Simulation summary

a Ge vacancy near the interface of GeO2 on Ge(001), 2.1 Å into the Ge from interface 1, at a site bonded to 4 Ge
functional: DFT-HSE06
remark: one site in one model; the defect moves or rebonds away from this site; includes a wider rearrangement of the stack; not converged with the cell's size; this method missed its lab check
vertical CTL (0 → -1) referenced to the Ge VBM: 0.70 eV
reorganization energy in the final charge state, q = 0 → -1: 0.45 eV
vertical CTL (-1 → 0) referenced to the Ge VBM: -0.12 eV
reorganization energy in the final charge state, q = -1 → 0: 0.38 eV
ΔQ between the relaxed geometries of charge states 0 and -1: 9.0 amu^½ Å

Ge monovacancy near the interface between Al2O3 and Ge(001), Al2O3/Ge(001) interface 1 at the upper face of the Ge, 7.6 Å deep in Ge, site with Ge coordination number 4
functional: DFT-HSE06
remark: one site in one model; one charge is only metastable; includes a wider rearrangement of the stack; a nearby site is lower; a lower state of another sort isn't counted; not converged with the cell's size; this method missed its lab check
vertical CTL (-3 → -4) referenced to the Ge VBM: 1.01 eV
reorganization energy in the final charge state, q = -3 → -4: 0.11 eV
vertical CTL (-4 → -3) referenced to the Ge VBM: 0.80 eV
reorganization energy in the final charge state, q = -4 → -3: 0.10 eV
ΔQ between the relaxed geometries of charge states -3 and -4: 2.2 amu^½ Å